Calculated properties

We ran r²SCAN on the (11-23) surface plane of Mg3LaSb3 (space group R-3) (remark: on (11−23), with the saddle 0.10 eV below the gas) and found that its activation barrier Ea for dissociative adsorption of H2O(g) calculated with the r2SCAN functional is 0.00 eV. When the (11-1) surface plane of Sn2Cd2Sb3As (space group C2) is calculated with r²SCAN (remark: on the CdSnSbAs side of (11−1), nearest to Sb and Sn), the activation barrier Ea for dissociative adsorption of H2O(g) calculated with the r2SCAN functional is 0.40 eV, the r2SCAN E_act for H2O_ads dissociation is 0.98 eV, the r²SCAN transition state energy for dissociative chemisorption of H2O is 0.4 eV and the energy of dissociatively adsorbed H2O with adjacent fragments, using the r²SCAN functional is -0.33 eV. We ran r²SCAN on the (31-1) surface plane of Zr2Hf2N3 (space group C2/m) (remark: on (31−1), with the saddle 0.50 eV below the gas) and found that its activation barrier Ea for dissociative adsorption of H2O(g) calculated with the r2SCAN functional is 0.00 eV. We ran r²SCAN on the (001) surface plane of InCoHf2 (space group C2/m) (remark: on the Hf side of (001), with the saddle 0.78 eV below the gas) and found that its activation barrier Ea for dissociative adsorption of H2O(g) calculated with the r2SCAN functional is 0.00 eV. When the (10-10) surface of ZnTi3N2 (space group P63/mmc) is calculated with r²SCAN (remark: on (10−10), with the saddle 0.67 eV below the gas), the activation barrier Ea for dissociative adsorption of H2O(g) calculated with the r2SCAN functional is 0.00 eV. We ran r²SCAN on the (111) surface plane of CrCu3Te4 (space group P-43m) (remark: on the Cr side of (111), O next to Cr, H to Te) and found that its activation barrier Ea for dissociative adsorption of H2O(g) calculated with the r2SCAN functional is 0.01 eV, its r2SCAN E_act for H2O_ads dissociation is 0.82 eV, its r²SCAN transition state energy for dissociative chemisorption of H2O is 0.01 eV and its energy of dissociatively adsorbed H2O with adjacent fragments, using the r²SCAN functional is -0.38 eV. We ran r²SCAN on the (130) surface plane of TaTi2C3 (space group Immm) (remark: on (130), with the saddle 0.14 eV below the gas) and found that its activation barrier Ea for dissociative adsorption of H2O(g) calculated with the r2SCAN functional is 0.00 eV. We ran r²SCAN on the (201) surface plane of Zr4N5 (space group C2/m) (remark: on (201), with the saddle 0.71 eV below the gas) and found that its activation barrier Ea for dissociative adsorption of H2O(g) calculated with the r2SCAN functional is 0.00 eV.